According to r²SCAN+rVV10, bilayer ZnBr2 in the CdI2 structure, parallel, AbC AbC stacked (bottom-up stacking notation, uppercase anions) (remark: not checked against measurements) has a VBM energy at 0.24 of the Γ→M path referenced to the vacuum level above of -7.320 eV, a layer 1 contribution to the VBM (layers counted from the bottom) of 50 %, a layer 2 contribution to the VBM (layers counted from the bottom) of 50 %, a conduction band minimum at M relative to the top vacuum level of -3.345 eV, a contribution of layer 1 from the bottom to the conduction band minimum of 50 % and a contribution of layer 2 from the bottom to the conduction band minimum of 50 %.
At the r²SCAN ΔSCF on r²SCAN+rVV10 geometries level, a surface Co atom (bonded to 9 Co, and to Ti of the adsorbate; 0.2 Å below the adsorbate-free surface's top heavy atom) beside intact adsorbed TiCl4 on pristine cobalt (0001) substrate (adsorbed at a surface density of 1.19 × 10¹⁴ per cm²) (remark: its lab check passed, but had no case like this; about the mean of a spin-split line) shows a Co 2p3/2 relative binding energy (substrate line set to zero) of 0.17 eV, a Co 2p3/2 XPS shift due to initial-state effects, measured from the substrate's own peak of -0.03 eV and a final-state contribution to the Co 2p3/2 core-level shift relative to the substrate peak of 0.20 eV.
According to LAK on r²SCAN geometries, an O atom (bonded to 2 In and 1 Ga; 3.75 Å from the defect) at interstitial H (charge -1; as a hydroxyl; nearest metals Ga at 2.5 Å, In at 2.6 Å, In at 2.7 Å, Zn at 2.8 Å and In at 2.8 Å) in amorphous In-Ga-Zn oxide (In:Ga:Zn = 3:1:1) (remark: such values missed their lab check; a learned potential made the glass; it may ionize in a larger cell; metals trap two of the electrons, and in HSE06 such forms are almost never as stable as charge +1) has a NQCC C_Q for ¹⁷O of 5.73 MHz.
At the HSE06 on r²SCAN geometries level, heavily silicon-doped GaSb (F-43m, 1.1×10²¹ dopant atoms/cm³ on 6.25% of the gallium sites) (periodic doping, neutral charge state, lattice vectors held at pristine r2SCAN+rVV10 values, SOC off) (remark: not checked against measurements) shows an electron Fermi energy (E_F − E_c) from the unperturbed host band structure at the same carrier concentration of 0.633 eV and a rigid-band density of states at the Fermi level of the undoped host at the same electron concentration of 6.3e+21 per eV per cm³.